Simulation summary

When the band of the rock of CH3 bonded to N (the 2nd highest in wavenumber of 3 such; 3 modes per cell) at the reacting site after the step Ge-O-H* + Hf(NMe2)4 → Ge-O-Hf(NMe2)3* + HNMe2 (earlier: GeCl4 binds at O-H and loses Cl as HCl, then H2O replaces the grafted group's Cl with OH, releasing HCl (three times)) on α-cristobalite SiO2(101) slab bearing 4.9 single silanols (≡Si-OH) per square nanometer of surface (1.6 nm² per periodic cell) is calculated with DFT (PBEsol) (remark: not checked against measurements; the product may have lower forms), the integrated IR absorption intensity per cell, polarised along the surface normal is 6.8 km/mol. We ran r2SCAN+rVV10 on the band of the antisymmetric C-H stretch of CH2 bonded to C and three Ru (one mode per cell) at the reacting site after the step ZnEt2 → ZnEt* + Et* on clean (0001) surface of ruthenium (1.0 nm² per periodic cell) (remark: not checked against measurements; the product may have lower forms) and found that its integrated IR absorption intensity per cell, polarised along the surface normal is 0.3 km/mol. When the band of the bend of OH bonded to two Hf (the highest in wavenumber of 3 such; one mode per cell) at the reacting site after the step N-H* + HfCl4 → N-HfCl3* + HCl on aminated monoclinic HfO2(001), with 3.8 bridging NH2 and 3.8 bridging OH per nm² (1.1 nm² cell) is calculated with rev-vdW-DF2 (remark: not checked against measurements; the product may have lower forms), the integrated IR absorption intensity per cell, polarised along the surface normal is 0.2 km/mol. We ran DFT (PBEsol) on the band of the skeletal bend at C bonded to Co, Ir and O (mixed with the skeletal bend at Co bonded to six C and three Ir; skeletal bend at Ir bonded to C, Co and 9 Ir; the 2nd highest in wavenumber of 3 such; one mode per cell) at the reacting site after the step CoCp(CO)2 → Co(C5H5)(CO)* + CO* on clean (111) surface of iridium (1.0 nm² per periodic cell) (remark: not checked against measurements; the product may have lower forms) and found that its integrated IR absorption intensity per cell, polarised along the surface normal is 0.3 km/mol. When the band of the antisymmetric deformation of CH3 bonded to Si (6 modes per cell) at the reacting site after the step O-H* + SiMe3(NMe2) → O-SiMe3* + HNMe2 on hydroxylated hexagonal La2O3(0001) at a coverage of 10.0 OH per nm² (1.2 nm² per periodic cell) is calculated with rev-vdW-DF2 (remark: not checked against measurements; one of several forms of this termination; the product may have lower forms), the integrated IR absorption intensity per cell, polarised along the surface normal is 4.3 km/mol. We ran rev-vdW-DF2 on the band of the Al-O stretch of O bonded to three Al and Hf (mixed with the Hf-O stretch of O bonded to Al and Hf; symmetric Hf-O stretch of O bonded to three Al and Hf; one mode per cell) at the reacting site after the step HfCl3* → HfCl2* + Cl* (earlier: HfCl4 dissociates at its bond to Cl) on clean alpha-Al2O3 (0001) (1.4 nm² per periodic cell) (remark: not checked against measurements; other bonds also changed, which the equation doesn't show; the product may have lower forms) and found that its integrated IR absorption intensity per cell, polarised along the surface normal is 15 km/mol. When the band of the symmetric N-H stretch of hydrogen-bonded NH2 bonded to Al (one mode per cell) at the reacting site before the step N-H* + N-Hf(NH2)3* → (N)2Hf(NH2)2* + NH3 (earlier: HfCl4 binds at N-H and loses Cl as HCl, then NH3 replaces the grafted group's Cl with NH2, releasing HCl (three times)) on (10-10) face of AlN whose topmost Al atoms each carry one NH2 and whose topmost N atoms each carry one H (0.9 nm² per periodic cell) is calculated with r2SCAN+rVV10 (remark: not checked against measurements), the integrated IR absorption intensity per cell, polarised along the surface normal is 0.5 km/mol. When the band of the rock of GeH3 bonded to Si (mixed with the rock of GeH3 bonded to Ge; motion of the slab's own bonds; 2 modes per cell) at the reacting site after the step Ge2H6(g) → GeH3* + GeH3* (at the two atoms of one dimer (bare Si and bare Ge)) on Si(001)-(2×1) surface terminated with hydrogen except at the reaction site (2.4 nm² per periodic cell) is calculated with r2SCAN+rVV10 (remark: not checked against measurements; the product may have lower forms), the integrated IR absorption intensity per cell, polarised along the surface normal is 1.0 km/mol. When the band of the antisymmetric N-H stretch of hydrogen-bonded NH2 bonded to Hf and Si (one mode per cell) at the reacting site before the step N-HfCl3* + N2H4 → N-HfCl2(NHNH2)* + HCl (earlier: HfCl4 binds at N-H and loses Cl as HCl) on β-Si3N4(0001) with 6.0 NH2/nm² and 6.0 NH/nm² (1.5 nm² per periodic cell) is calculated with DFT (PBEsol) (remark: not checked against measurements), the integrated IR absorption intensity per cell, polarised along the surface normal is 43 km/mol. When the band of the C-H stretch of CH2 bonded to C and N (the lower in wavenumber of 2 such; one mode per cell) at the reacting site after the step Hf(NEtMe)4 → Hf(NEtMe)3* + NEtMe* on adsorbate-free Ge(100) with tilted dimers in a p(2×2) arrangement (1.3 nm² per periodic cell) is calculated with DFT (PBEsol) (remark: not checked against measurements; another conformer than in r2SCAN+rVV10; the product may have lower forms; rough, from few k-points), the total in-plane IR intensity per cell (both components added) is 120 km/mol. When the band of the bend of OH bonded to two Zn (the lower in wavenumber of 2 such; one mode per cell) at the reacting site after the step O-H* + O-ZnEt* → (O)2Zn* + C2H6 (earlier: ZnEt2 binds at O-H and loses Et as C2H6) on a-InGaZnO4 (6.9 OH/nm²) (1.2 nm² per periodic cell) is calculated with DFT (PBEsol) (remark: not checked against measurements; one small patch, and a learned potential made the glass; the product may have lower forms; less sure, as it couples to atoms that were held; rough, from few k-points), the total in-plane IR intensity per cell (both components added) is 170 km/mol. When the band of the Mo-F stretch of F bonded to Mo and W (4 modes per cell) at the reacting site after the step WF6 → WF5* + F* on clean (110) surface of molybdenum (1.1 nm² per periodic cell) is calculated with r2SCAN+rVV10 (remark: not checked against measurements; the product may have lower forms), the integrated IR absorption intensity per cell, polarised along the surface normal is 7.8 km/mol.